First-principles data

formula; space group; system; lab value; theory; remark; result
monoclinic Bi3K3SSe3Te2; Cm; -; -; HSE06; doubtful: it includes the strain energy of another functional's geometry; energy of mixing from KBiSSe and KBiTeSe in the R3m structure 15.12 meV/atom
rhombohedral ordered Cd0.2Hg0.2Zn0.6Se; R3m; -; -; Stillinger-Weber (force field); -; lowest optical phonon at the zone centre (negative if imaginary) 32.10 cm⁻¹
monoclinic CrNb6; C2/m; -1% uniaxial strain along [100]; -; PBEsol; without LO-TO splitting; highest zone-center phonon 237 cm-1
monoclinic Ag2HgSSnTe3; Cm; -; -; LDA; -; volume 29 Å³/atom
rhombohedral Cd2Mg4S5Se; R3m; -; -; PET-OMAD-S (machine-learned potential); -; "shear modulus (Hill average) 15.79 GPa; Young's modulus (Hill average) 43.24 GPa; elastic constant C11 78.23 GPa; elastic constant C12 47.89 GPa; elastic constant C13 39.67 GPa; elastic constant C33 84.63 GPa"
Sn5GeS2Se2Te2; Cm; -; -; HSE06; -; formation energy -0.3 eV/atom
monoclinic ordered ZnSiSb1.5As0.5; C2; -; -; B1WC; doubtful: it includes the strain energy of another functional's geometry; energy of mixing from ZnSiAs2 and ZnSiSb2 in the I-42d structure 14.73 meV/atom
tetragonal C4Co4LuY3; I-42m; -; -; PBEsol; -; "energy of mixing from YCoC and LuCoC in the P42/mmc structure 1.267 meV/atom; Poisson's ratio (Hill average) 0.315; longitudinal speed of sound in a polycrystal 5.842 km/s; transverse speed of sound in a polycrystal 3.035 km/s; elastic Debye temperature 415.7 K"
triclinic ordered CsSbS0.5Te1.5; P1; -; -; r²SCAN+D4; doubtful: it includes the strain energy of another functional's geometry; formation energy -0.7 eV/atom
InGaPAs; P3m1; +0.8% biaxial strain in the (10-10) plane; -; GFN1-xTB (tight binding); -; lowest optical phonon at the zone centre (negative if imaginary) 27.38 cm⁻¹
cubic BaCdPt4; F-43m; +1% biaxial strain in the (001) plane; -; PET-MAD-S 1.6 (machine-learned potential); -; "energy relative to the unstrained cell 1.951 meV/atom; mean in-plane stress, positive in tension 1.556 GPa"
monoclinic Cl2HgSb2Se2; C2/m; -; -; r2SCAN; -; volume 30 Å³/atom
orthorhombic silicon(IV) oxide; C2221; +4.5% uniaxial strain along [001], other dimensions held; unstrained SiO2 (quartz, P3121): refractive index 1.553 (at 589.3 nm, 293 K); r2SCAN; -; long-wavelength refractive index (mean over directions) 1.450
HfVW2; F-43m; -; -; PBEsol+DMFT; -; "largest lasting moment of a d shell in the paramagnet 0.587 μB; largest instantaneous moment of a d shell 1.965 μB; mass enhancement of the quasiparticles 1.278"
cubic KORb; F-43m; -; -; vdW-DF-cx; doubtful; hole mass (harmonic mean over directions) 3.056 m_e
tetragonal Ga5PtZr; P4/mmm; -; -; PBEsol; -; volume 17 Å³/atom
tetragonal GaLaO2S; P4mm; -; -; r²SCAN+rVV10; -; volume 17 Å³/atom
Zr4FeNi; I422; -; -; PBEsol; -; volume 18 Å³/atom
V3MoSi2Ge2; Pmm2; -; -; PBEsol; -; resistivity at 300 K 24 μΩ cm
orthorhombic AlV2Zn5; C222; -; -; PBEsol; -; mean distance from Zn to its 12 nearest neighbours 2.718 Å
Y3PtGa3Si2; P-62m; -; -; r²SCAN+SOC; -; formation energy -0.9 eV/atom
rhombohedral Al3As3B2P2; R3m; -; -; PET-MAD-S 1.6 (machine-learned potential); -; "elastic constant C44 53.14 GPa; Poisson's ratio (Hill average) 0.229; Vickers hardness (empirical estimate) 9.125 GPa; longitudinal speed of sound in a polycrystal 6.951 km/s; transverse speed of sound in a polycrystal 4.123 km/s; elastic Debye temperature 517.0 K"
rhombohedral NiPt; R-3m; on the lattice of CuNi; -; PBEsol; -; lowest optical phonon at the zone centre (negative if imaginary) 171.3 cm⁻¹
orthorhombic Al5Si; Cmmm; -; -; PBEsol; -; resistivity at 300 K 5 μΩ cm